1. Ba4Au3 [C2/m, No. 12]: DFT-PBEsol average DOS within approximately ±0.4 eV of the Fermi level 0.664 states/eV per atom, G_Hill 8.64 GPa, Hill-averaged Young's modulus 22.86 GPa, ν_VRH 0.323, aggregate compressional wave velocity V_P 2.204 km s⁻¹, shear sound speed (polycrystalline) 1.127 km s⁻¹
2. Ru5Rh3Pt2 [P3m1], Cu substituting for Rh (site 3 of 3), 16.7% Cu: PBEsol+SOC average DOS within approximately ±0.4 eV of the Fermi level 1.141 states/eV per atom
3. Y2PdAuAl4 [Amm2, No. 38], V_Y^{0} (next to 10 Al, 2 Au, 3 Pd and 2 Y), periodic cell with 32 atoms: AM05 average DOS within approximately ±0.4 eV of the Fermi level 0.406 states/eV per atom
4. Sc2SeS [R3m, No. 160], V_Sc^{0} (site 2 of 2), periodic cell with 52 atoms: SOGGA (remark: doubtful: the average over energy may be far from the value at the Fermi level itself, and can even change the other way) average DOS within approximately ±0.4 eV of the Fermi level 0.352 states/eV per atom
5. TiRu4NiAl2 [R-3m], neutral Ru vacancy (14-fold site), 32-atom cell: DFT-r2SCAN average DOS within approximately ±0.4 eV of the Fermi level 0.649 states/eV per atom
6. A15 Nb3In: optB88-vdW average DOS within approximately ±0.4 eV of the Fermi level 1.341 states/eV per atom
7. Sc2Ru3Co [R-3m, No. 166], Sc_Ru^{0}, periodic cell with 24 atoms: DFT-HSE06 average DOS within approximately ±0.4 eV of the Fermi level 0.483 states/eV per atom, degree of spin polarisation around E_F -11.40 %, total spin magnetic moment of the cell 3.438 μB, largest local magnetic moment (spin contribution) 1.868 μB
8. Nb4AlSiC2 [P-6m2, No. 187], In_Si, 1 of 4 replaced: DFT (LDA) average DOS within approximately ±0.4 eV of the Fermi level 0.413 states/eV per atom
9. NbCoCu [Amm2, No. 38], Mn_Co (6-fold site), 1 of 12 replaced: DFT-PBEsol average DOS within approximately ±0.4 eV of the Fermi level 1.238 states/eV per atom, degree of spin polarisation around E_F -0.66 %, total spin magnetic moment of the cell 6.045 μB, largest local magnetic moment (spin contribution) 1.909 μB
10. MnGaGe [P4/nmm], Si substituting for Ga, 1 in 8: r²SCAN+rVV10 average DOS within approximately ±0.4 eV of the Fermi level 0.456 states/eV per atom, degree of spin polarisation around E_F -19.39 %, total spin magnetic moment of the cell 24.44 μB, largest local magnetic moment (spin contribution) 3.332 μB
11. B82-Zr2Al [P63/mmc]: DFT-HSE06 average DOS within approximately ±0.4 eV of the Fermi level 0.709 states/eV per atom, G_Hill 60.65 GPa, Hill-averaged Young's modulus 153.5 GPa, c11 190.6 GPa, c12 98.87 GPa, c13 51.08 GPa
12. Ti5B6 [Cmmm, No. 65]: DFT-PBEsol (remark: doubtful: the average over energy may be far from the value at the Fermi level itself, and can even change the other way) average DOS within approximately ±0.4 eV of the Fermi level 0.481 states/eV per atom
13. TaTi2Mo5 [Fmmm, No. 69]: DFT-r2SCAN average DOS within approximately ±0.4 eV of the Fermi level 0.940 states/eV per atom
14. HfFe6Ga6 [Immm], neutral Hf-on-Fe antisite (site 2 of 2), 26-atom cell: DFT-HSE06 average DOS within approximately ±0.4 eV of the Fermi level 0.307 states/eV per atom, degree of spin polarisation around E_F -12.08 %, total spin magnetic moment of the cell 25.97 μB, largest local magnetic moment (spin contribution) 2.943 μB
15. ZrTi3N4 [I4/mmm, No. 139], O_N (next to 4 Ti and 2 Zr), 1 of 16 replaced: DFT (LDA) average DOS within approximately ±0.4 eV of the Fermi level 0.442 states/eV per atom
16. PtPd4Cu3 [Pmma], neutral Pd vacancy (site 2 of 2), 32-atom cell: DFT-PBEsol average DOS within approximately ±0.4 eV of the Fermi level 0.980 states/eV per atom
17. BaRh4Si4 [I4/m, No. 87]: r²SCAN+SOC average DOS within approximately ±0.4 eV of the Fermi level 0.324 states/eV per atom
18. VW2TaS8 [P3m1]: MS-B86bl average DOS within approximately ±0.4 eV of the Fermi level 0.243 states/eV per atom, degree of spin polarisation around E_F -14.09 %, largest local magnetic moment (spin contribution) 1.057 μB
19. La2I5 [P2_1/m, No. 11]: DFT-r2SCAN (remark: doubtful) average DOS within approximately ±0.4 eV of the Fermi level 0.552 states/eV per atom
20. Ti4CuNi [P4/mmm, No. 123]: DFT-HSE06 average DOS within approximately ±0.4 eV of the Fermi level 0.495 states/eV per atom
21. Heusler NbRu2Al: r²SCAN-L average DOS within approximately ±0.4 eV of the Fermi level 0.094 states/eV per atom
22. Ta4WC2N3 [P3m1], V substituting for Ta (site 2 of 4), 1 in 16: DFT-PBEsol average DOS within approximately ±0.4 eV of the Fermi level 0.304 states/eV per atom
23. Ca2Pd6Ga [C2/m, No. 12], In_Pd (11-fold site), 1 of 24 replaced: HSEsol average DOS within approximately ±0.4 eV of the Fermi level 0.250 states/eV per atom
24. Sc4CN [C2/m, No. 12], N_C^{0}, periodic cell with 36 atoms: DFT-PBEsol average DOS within approximately ±0.4 eV of the Fermi level 0.711 states/eV per atom